DFT results

When antipolar orthorhombic (Pbca) Hf0.5Zr0.5O2 with Sr on 6.25% of the cation sites and compensating vacancies on 3.12% of the O sites (clamped to the polar phase's (001) plane at +2% biaxial strain, in its own lowest orientation, one quasi-random Hf15Zr15Sr2O62 cell) is calculated with r2SCAN meta-GGA (remark: not checked against measurements), the pseudocubic lattice parameter, shortest axis is 4.970 angstrom, the intermediate-length cell edge in the pseudocubic setting is 5.159 angstrom and the long-axis lattice parameter of the pseudocubic cell is 5.396 angstrom.

We ran PBE0-D3(BJ)//ωB97X-D3(BJ) on the gas-phase dissociative ionization e⁻ + Pt(CO)3(CNMe) → Pt(CO)3⁺ + CNMe + 2 e⁻ (CNMe: methyl isocyanide) (remark: not checked against measurements) and found that its thermodynamic threshold energy at 0 K is 9.51 eV.

When vacancy-mediated migration of chromium in zirconium boride (ZrB2) in P6/mmm (on Zr's site, paired with a vacancy of Zr) is calculated with optB86b-vdW on r2SCAN geometries (remark: not checked against measurements; activation energies built on it missed their lab check), the in-plane migration barrier, (001) plane is 5.23 eV, the upper bound on the migration barrier for three-dimensional diffusion is 8.08 eV and the E_saddle,max (solute hops) − E_min (solute–vacancy pair) is 3.65 eV.

When a 3-atom In cluster on bare Si(100), with buckled dimers (p(2×2)) (lowest form found, unreacted with the surface) is calculated with rev-vdW-DF2 (remark: the same calculation in r2SCAN+rVV10 missed its lab check), the binding energy per atom relative to isolated adatoms (positive = bound) is 0.22 eV, the adatom detachment energy (one atom, final state an isolated adatom) is 0.56 eV and the Eb = (E_slab + n E_atom − E_cluster/slab)/n is 2.81 eV.

When O-vacancy defect near the interface of an amorphous ZrO2 film on amorphous Al2O3 (0.6 Å into the amorphous ZrO2 from interface 1, at a site bonded to 3 Zr) is calculated with HSE06 hybrid DFT (remark: one site in one model), the net spin magnetic moment in charge state +2 is 0.00 μ_B and the shortest Zr···Zr separation across the vacancy, charge state +2 is 3.68 angstrom.

When polar Pca2₁ HfO2 with cation-site fractions of 9.38% Sc and 9.38% V (stress-free, one quasi-random Hf26Sc3V3O64 cell) is calculated with DFT-LDA (remark: not checked against measurements), the a-axis lattice constant is 5.184 angstrom, the b-axis length is 4.943 angstrom and the c lattice parameter is 4.978 angstrom.

When an F atom (bonded to Ta; 3.1 Å above the adsorbate-free surface's top heavy atom; one of 2 alike) of intact adsorbed TaF5 on bare Ir(111) (coverage 0.98 per nm²) is calculated with r2SCAN ΔSCF on r2SCAN+rVV10 geometries (remark: not checked against measurements), the ΔEB(F 1s) + Φ(adsorbate-free surface), relative to the average over 5 F bonded to Ta in gaseous TaF5 is -3.11 eV, the initial-state part of the F 1s shift (relative to F bonded to Ta in gaseous TaF5, a mean over 5 such atoms, after adding the adsorbate-free surface's work function) is -0.58 eV and the final-state (screening) part of the F 1s shift (relative to F bonded to Ta in gaseous TaF5, a mean over 5 such atoms, after adding the adsorbate-free surface's work function) is -2.53 eV.

We ran DD-RSH-CAM on vanadium (V, which isn't a vacancy) on Sb's site in BiSbTe3 in P2/m (an ordered alloy) (remark: a further charge may be stable; this method missed its lab check) and found that its most positive thermodynamically stable charge state is 0.00 e and its lower limit of the stable charge states is -1 e.